Calculated properties

DFT (r2SCAN) gives the (001) surface of Na2SnO3 (C2/c) (ending in half a plane of Na over 3 O) an outward shift δz of outer Na atoms with respect to mid-slab of -0.35 Å.
r²SCAN+rVV10 predicts that BiInSe (Pnma) has an E_f of -0.45 eV atom⁻¹.
hybrid DFT (HSE06) gives CuPO₃F(011) (P1̄, #2) (F termination above O, from the bulk band edges) an IP of 8.78 eV.
DFT (r2SCAN) predicts that a Ti–N defect pair (Ti(Hf)–Nᵢ) in m-HfO₂ (remark: Ti_Hf–N_i can rearrange into a lower defect) has a metastable (4+/3+) level relative to the valence band maximum of -0.51 eV, a metastable (+/0) level relative to the valence band maximum of 1.95 eV, a metastable (0/-) level relative to the valence band maximum of 1.79 eV and a metastable (-/2-) level relative to the valence band maximum of 3.39 eV.
DFT (r2SCAN) predicts that Fe₃Co(110) (Cmcm, #63) (FeCo termination above 2 Fe) has an E_vac − E_F of 4.24 eV.
r²SCAN with HSE06 band edges gives a K dopant on a C site (K(C)) in 4H-SiC (2b site (1/3, 2/3, 0.44)) (remark: further charges may be stable) a number of unpaired electrons (q = +2) of 1, a number of unpaired electrons (q = +1) of 2, a number of unpaired electrons (q = -1) of 2 and a number of unpaired electrons (q = -2) of 1.
r²SCAN+rVV10 with HSE06 band edges predicts that H at an interstitial site (Hᵢ) in SnB₂O₃F₂ (P31m, #157) (defect formation energy minimized over growth conditions) (remark: further charges may be stable) has a formation energy in the +1 charge state with the Fermi level at the valence band maximum of -0.66 eV, a formation energy in the 0 charge state with the Fermi level at the valence band maximum of 3.33 eV and a formation energy in the -1 charge state with the Fermi level at the valence band maximum of 5.97 eV.
DFT (r2SCAN) gives a dilute Al solute in eta-Mo3Fe3N (Fd-3m) (remark: it replaces Fe) a dissolution energy at saturation of 0.85 eV and a volume change of 1.2 Å³ per solute atom.